Simulation summary

Task: estimate the r2SCAN result for the (210) surface of Zr3As (P42/n).
Answer: work function φ 3.22 eV

Task: estimate the r2SCAN result for V<sub>3</sub>Cr<sub>3</sub>Si<sub>2</sub> (#155).
Answer: E<sub>form</sub> -0.39 eV per atom

Q: What does HSE06 give for Ca2MgWO6 (P21/c)?
A: The theoretical VBM–CBM gap is 4.87 eV.

Q: What does r2SCAN give for NiSn<sub>2</sub> (#58)?
A: The average energy of a set of vacancies is 1.37 eV.